We ran r2SCAN+rVV10 on beta-K2Te2 [P63/mmc, No. 194] and found that its EFG tensor eigenvalue V_zz for Te is 84.5 ×10²¹ V/m² and its η of the EFG at Te is 0.00.

We ran HSE06 on NaAg2YBr6 [R3] and found that its calculated electronic band gap is 3.6 eV.

When Ta2MoCo [P4/mmm, No. 123] is calculated with r2SCAN, the real relative permittivity (n² − k²) at 633 nm is 9.0 and the imaginary relative permittivity (2nk) at 633 nm is 31.

When Ra(H2PO2)2 [Ccce, No. 68] is calculated with r2SCAN+rVV10, the EFG tensor eigenvalue V_zz for Ra is 16.5 ×10²¹ V/m², the η of the EFG at Ra is 0.17, the EFG tensor eigenvalue V_zz for H is 1.65 ×10²¹ V/m², the η of the EFG at H is 0.02, the H NQCC (absolute value) is 0.114 MHz and the max. NQR freq. (H) is 0.086 MHz.

We ran HSE06 on LiZn2ReN4 [Pmn21, No. 31] and found that its calculated smallest valence-to-conduction band separation at the same k-point is 3.37 eV, its bandgap calculated with spin–orbit coupling (SOC) is 2.97 eV and its calculated smallest same-k valence-to-conduction gap with SOC is 3.35 eV.

We ran r2SCAN+U on Ca2CoTeO6 [P21/c] and found that its electron band mass is 0.55 m_0.

We ran r2SCAN+rVV10 on Cr2S2IBr [Pmm2] and found that its per-atom electron population of the occupied Br(4p) states is 5.4 and its centroid of the occupied Br 4p PDOS (E_VBM = 0) is -2.82 eV.

When MgRhAl3 [Pnma] is calculated with r2SCAN, the bulk resistivity times mean free path along the axis where the product is largest is 27.0 ×10⁻¹⁶ Ω m².

When Ca2Ru2Si2C [C2/m, No. 12] is calculated with r2SCAN, the orbital-resolved DOS at E_F for Ca 3d (eV⁻¹ per Ca atom) is 0.28, the orbital-resolved DOS at E_F for Ru 4d (eV⁻¹ per Ru atom) is 0.47, the orbital-resolved DOS at E_F for Si 3p (eV⁻¹ per Si atom) is 0.24 and the orbital-resolved DOS at E_F for C 2p (eV⁻¹ per C atom) is 0.18.

When Ni4Si [I4/m, No. 87] is calculated with r2SCAN, the per-atom electron population of the occupied Ni(3d) states is 8.9, the nickel 3d band centre (filled states only, Fermi level at zero) is -2.07 eV, the per-atom electron population of the occupied Si(3p) states is 3.1 and the silicon 3p band centre (filled states only, Fermi level at zero) is -5.03 eV.

We ran r2SCAN on VNi9Sn2 [P4/mmm] and found that its 400–700 nm absorption cross section per volume of a sphere in water in the small-particle limit is 15 μm²/μm³ and its 700–1350 nm absorption cross section per volume of a sphere in water in the small-particle limit is 2.7 μm²/μm³.

When Tm15S22 [C2/m, No. 12] is calculated with r2SCAN, the interband ε_2 at 0.5 eV is 1.9, the interband ε_2 at 0.75 eV is 2.2, the interband ε_2 at 1 eV is 0.80, the interband ε_2 at 1.25 eV is 0.58, the interband ε_2 at 1.5 eV is 0.64 and the interband ε_2 at 2 eV is 0.17.